Computed values

Crystal	Symmetry	Method	Bulk modulus K [GPa]
H3 Ni1 Zr1	#63	r2SCAN	161
H6 Na2 Ta1	#189	r2SCAN	52